First-principles data

Within r2SCAN+rVV10, H-terminated Si₀.₅Ge₀.₅(100)-(2×1) (one H per dimer atom) after adsorption of 0.8 O atoms/nm² (in-plane supercell area: 1.23 nm2) (remark: a rebuilt layer, which a real surface needn't reach; from a provisional projection; one random arrangement of the alloy) is found to have an average O–Si ICOHP of added O bonded to 2 Si of -8.07 eV and an average covalent bond order ICOBI between O and Si for newly added O bonded to 2 Si of 0.77. Within r2SCAN+rVV10, a rearranged form of bare β-Si3N4(0001), after replacing 2 N by 3 O at 1.3 places per nm² (1.50 nm² cell) (remark: a rebuilt layer, which a real surface needn't reach; from a provisional projection) is found to have an average O–Si ICOHP of added O bonded to 2 Si of -8.70 eV and an average covalent bond order ICOBI between O and Si for newly added O bonded to 2 Si of 0.75.